Simulation summary

Within r²SCAN, an O atom (bonded to 1 In, 1 Ga and 2 Zn; 3.32 Å from the defect) at an O vacancy (charge +2; the missing O was bonded to 1 In, 1 Ga and 1 Zn; nearest metals Ga at 2.3 Å, In at 2.5 Å, Zn at 2.7 Å, Ga at 2.7 Å and Ga at 3.2 Å) in amorphous InGaZnO₄ (remark: such values missed their lab check; a learned potential made the glass) is found to have an oxygen-17 quadrupolar coupling C_Q of 1.86 MHz and an EFG asymmetry parameter η of 0.74.